Computed values

KNaS in Pnma was studied in r2SCAN, where its κL along the highest-κ direction at room temperature (r2SCAN, BTE) equals 2.35 W m⁻¹ K⁻¹.
HgPt2Te3 in P-3m1 was studied in r2SCAN+rVV10, where its magnetic moment equals 0.0 μB per atom.
Within r2SCAN, Sc2AsSe in P63/mmc is found to have a mass per unit volume of 4.91 g cm⁻³, a ΔE vs. competing phases of -12 meV/atom, an E_coh of 5.13 eV atom⁻¹ and a total density of states (TDOS) at EF of 0.53 per eV per atom.
ScTiCN in R3m was studied in r2SCAN, where its magnetic moment equals 0.0 μB per atom.
TaIr in Pmma was studied in r2SCAN, where its shear modulus G equals 95 GPa and its tensile modulus equals 256 GPa.
Within r2SCAN, a thorium nitride bromide(001) slab in P4/nmm is found to have a γ_surf of 0.1 J m⁻².
Sc2WO6 in P42/mnm was studied in r2SCAN+U, where its ΔHf equals -3.2 eV atom⁻¹.
Within r2SCAN, CrB-type NbB in Cmcm is found to have a shear modulus G of 210 GPa and a tensile modulus of 502 GPa.
Tl2HfSi3O9 in P63/m was studied in r2SCAN, where its shear modulus G equals 43 GPa and its tensile modulus equals 108 GPa.
a LiCuFeSnS4(112) slab in I-4 was studied in r2SCAN (remark: may be polar), where its γ_surf equals 0.5 J m⁻².
a MnFeGe2(210) slab in P21 was studied in r2SCAN, where its γ_surf equals 1.0 J m⁻².
Within r2SCAN, PbP2N4 in Ama2 is found to have a bulk modulus K of 153 GPa.
Within r2SCAN, BeAlBS4 in I-4 is found to have an average volume per atom of 17 Å³/atom.
Si11As4 in F-43m was studied in r2SCANh, where its average volume per atom equals 21 Å³/atom.
VO(OH) in R3m was studied in r2SCAN+rVV10, where its largest site-resolved magnetic moment equals 1.44 μB, its saturation magnetization equals 0.00 T and its energy by which FM order is favored over the best competing order equals -12 meV per magnetic atom.
Cu2SiO3 in Cmc21 was studied in HSE06, where its calculated energy gap equals 2.9 eV.
Rb8In27Sb19 in R3 was studied in r2SCAN+rVV10, where its shear modulus G equals 16 GPa and its tensile modulus equals 41 GPa.
calcium metatantalate in Pnma was studied in r2SCAN, where its magnetic moment equals 0.0 μB per atom.
Within r2SCAN, SrLaZnTl in P4/nmm is found to have a mass per unit volume of 6.75 g cm⁻³, a ΔE vs. competing phases of 43 meV/atom, an E_coh of 2.72 eV atom⁻¹ and a total density of states (TDOS) at EF of 0.40 per eV per atom.
Within r2SCAN, AgCdZn2 in Pmn21 is found to have a magnetic moment of 0.0 μB per atom.
Within anisotropic Eliashberg theory in PBEsol, Pd4BH2 in Cmmm is found to have a Tc obtained by solving the anisotropic Eliashberg equations of 0.3 K.
Within r2SCAN, the (101) surface of Si13As9 in P2/m is found to have a γ_surf of 0.2 J m⁻².
RbBa2HfO4F in I4/mcm was studied in r2SCAN (remark: without LO-TO splitting), where its maximum zone-center phonon frequency (no LO-TO splitting) equals 733 cm-1.
InTi2O5 in C2/m was studied in revTPSS, where its mass per unit volume equals 4.77 g cm⁻³.
Within HSE06, In4SeS3 in P63/mmc is found to have a calculated energy gap of 1.6 eV.
Pd6Ag5Zn in P4/mmm (spin-orbit: if heavy) was studied in r2SCAN, where its 300 K resistivity of 8-nm-wide square nanowires from r2SCAN, corrected for spin-orbit interaction where applicable equals 13.9 uOhm cm.
Within r2SCAN, Sr2AlRhO6 in P63mc is found to have a mass per unit volume of 5.52 g cm⁻³, a ΔE vs. competing phases of 36 meV/atom, an E_coh of 5.36 eV atom⁻¹ and a total density of states (TDOS) at EF of 0.26 per eV per atom.
MgGe4Se2 in R-3m was studied in HSE06+D3, where its calculated minimum direct band gap equals 0.87 eV, its mass per unit volume equals 4.98 g cm⁻³ and its ΔE vs. competing phases equals 17 meV/atom.
a NiCuSi(11-20) slab in P63/mmc (spin-unpolarized) was studied in r2SCAN, where its γ_surf equals 1.3 J m⁻².
Within r2SCAN, Gd2Mo3O12 in C2/c is found to have a mass per unit volume of 5.64 g cm⁻³, a ΔE vs. competing phases of -20 meV/atom and an E_coh of 6.17 eV atom⁻¹. When Gd2Mo3O12 (phase not stated) is measured, the density is 4.58 g/cm³ (single crystal).
Within HSE06, BaGeAs8O12F6 in P2/m is found to have a calculated minimum direct band gap of 4.89 eV, a bandgap calculated with spin–orbit coupling (SOC) of 4.87 eV, a mass per unit volume of 3.69 g cm⁻³ and a ΔE vs. competing phases of 89 meV/atom.
Within AMSET without the carriers' screening of phonons (r2SCAN's bands fitted to HSE06's, with spin-orbit coupling), half-Heusler LuNiSb in F-43m is found to have a Fröhlich scattering fraction for holes in the impurity-free crystal at room temperature of 91 %, a ratio of the maximum p-type power factor along the best axis to the worst-axis power factor at the same carrier concentration (AMSET, 300 K) of 1.0, a (S²σ)_max for hole doping along the highest-PF axis (AMSET, T = 300 K) of 28.7 μW/(cm K²), a p-type conductivity at p = 10¹⁹ cm⁻³ and 300 K (AMSET) of 440 S/cm and a hole mobility at p = 10¹⁹ cm⁻³ and 300 K (AMSET) of 275 cm² V⁻¹ s⁻¹.